Computed values

Compound & System & Method & Remark & Result \\
\hline
amorphous ternary oxide containing indium and zinc in a mole ratio of 2 to 1 & O atom (bonded to 2 In and 1 Zn; 3.35 Å from the defect) at interstitial H (charge -1; as a hydroxyl; nearest metals In at 2.4 Å, In at 2.5 Å, Zn at 2.6 Å, In at 2.7 Å and In at 2.8 Å) & DFT-r2SCAN & not checked against measurements; a learned potential made the glass; it may ionize in a larger cell; metals trap two of the electrons, and in HSE06 such forms are almost never as stable as charge +1; includes a lasting rearrangement of the glass; without the cell's charged background, about 0.2 eV higher per unit of positive charge; with the core hole its sign may differ & initial-state chemical shift of the O 1s binding energy from its mean in the defect-free film -0.02 eV; initial-state chemical shift of the O 1s XPS binding energy from the same atom's defect-free value 0.02 eV \\
amorphous ternary oxide containing gallium and zinc in a mole ratio of 1 to 2 & Zn atom (bonded to 4 O; 3.36 Å from the defect) at an O vacancy (charge +2; the missing O was bonded to 2 Ga and 1 Zn; nearest metals Zn at 2.8 Å, Ga at 2.9 Å, Ga at 3.0 Å, Zn at 3.0 Å and Ga at 3.3 Å) & DFT-r2SCAN & such values missed their lab check; a learned potential made the glass; includes a lasting rearrangement of the glass & electric quadrupole interaction constant C_Q(⁶⁷Zn) 24.9 MHz; EFG tensor asymmetry 0.40 \\